DFT results

Task: estimate the MACE-MPA-0+D3(BJ) (machine-learned potential) result for LuCr2AlO6 (space group R3, no. 146) (in the ScCr2AlO6 lattice).
Answer: C44 110.3 GPa, ν (Hill average) 0.334, polycrystalline longitudinal sound velocity 7.461 km/s, polycrystalline transverse sound velocity 3.729 km/s and θ_D from the mean sound velocity 575.7 K

Q: What does DFT (r2SCAN) give for Ti (space group Pm-3n)?
A: The C44 is 5.97 GPa, the largest local magnetic moment (spin contribution) is 0.794 Bohr magnetons, the ν (Hill average) is 0.448, the polycrystalline longitudinal sound velocity is 5.048 km/s, the polycrystalline transverse sound velocity is 1.556 km/s and the θ_D from the mean sound velocity is 202.3 K.
In the lab, Ti (P63/mmc) shows a Poisson's ratio of 0.34 (>99% purity), a longitudinal speed of sound of 6130 m/s (293 K) and a transverse speed of sound of 3.1 km/s (iodide titanium crystal bar). In the lab, Ti (phase not stated) shows a Debye temperature of 420 K (mostly from low-temperature calorimetry).

Task: estimate the DFT (PBEsol) result for Cs4Rb2SbP (space group P-6m2, no. 187) (in the Cs4K2SbP lattice).
Answer: C44 5.03 GPa, ν (Hill average) 0.319, polycrystalline longitudinal sound velocity 2.295 km/s, polycrystalline transverse sound velocity 1.183 km/s and θ_D from the mean sound velocity 111.4 K

Q: What does PET-OMat-S (machine-learned potential) give for NdZnIn3 (space group I4mm, no. 107)?
A: The C44 is 12.15 GPa, the ν (Hill average) is 0.388, the polycrystalline longitudinal sound velocity is 3.096 km/s, the polycrystalline transverse sound velocity is 1.325 km/s and the θ_D from the mean sound velocity is 152.3 K.

Task: estimate the DFT (PBEsol) result for MgHfPd2 (space group Fm-3m).
Answer: C44 60.64 GPa, ν (Hill average) 0.360, polycrystalline longitudinal sound velocity 4.421 km/s, polycrystalline transverse sound velocity 2.067 km/s and θ_D from the mean sound velocity 271.4 K

Task: estimate the PET-OMat-S (machine-learned potential) result for Hf3PdCoAgAl3 (space group P-6, no. 174).
Answer: C44 85.11 GPa, ν (Hill average) 0.314, polycrystalline longitudinal sound velocity 4.548 km/s, polycrystalline transverse sound velocity 2.368 km/s and θ_D from the mean sound velocity 305.7 K

Q: What does MACE-MPA-0 (machine-learned potential) give for Ti4Ag3AuHg8 (space group I4/mmm, no. 139)?
A: The C44 is 43.91 GPa, the ν (Hill average) is 0.350, the polycrystalline longitudinal sound velocity is 3.132 km/s, the polycrystalline transverse sound velocity is 1.504 km/s and the θ_D from the mean sound velocity is 186.2 K.

Task: estimate the SevenNet-0 (machine-learned potential) result for HfCuSi (space group P63/mmc, no. 194).
Answer: C44 53.39 GPa, ν (Hill average) 0.350, polycrystalline longitudinal sound velocity 4.507 km/s, polycrystalline transverse sound velocity 2.163 km/s and θ_D from the mean sound velocity 290.4 K

Task: estimate the PET-MAD-S 1.6 (machine-learned potential) result for Mo3Au2 (space group I4/mmm, no. 139).
Answer: C44 78.88 GPa and ν (Hill average) 0.349

Task: estimate the PET-OMat-S (machine-learned potential) result for CoNiAl5 (space group R3m, no. 160).
Answer: C44 48.17 GPa, ν (Hill average) 0.308, polycrystalline longitudinal sound velocity 6.390 km/s, polycrystalline transverse sound velocity 3.364 km/s and θ_D from the mean sound velocity 463.4 K

Q: What does MACE-MPA-0 (machine-learned potential) give for CdSc2CSn (space group P4/mmm, no. 123)?
A: The C44 is 55.86 GPa, the ν (Hill average) is 0.225, the polycrystalline longitudinal sound velocity is 5.106 km/s, the polycrystalline transverse sound velocity is 3.041 km/s and the θ_D from the mean sound velocity is 379.0 K.

Task: estimate the DFT (r2SCAN) result for Nb3Cr2Mo4 (space group P-3m1, no. 164).
Answer: C44 111.8 GPa, ν (Hill average) 0.328, polycrystalline longitudinal sound velocity 6.186 km/s, polycrystalline transverse sound velocity 3.129 km/s and θ_D from the mean sound velocity 419.7 K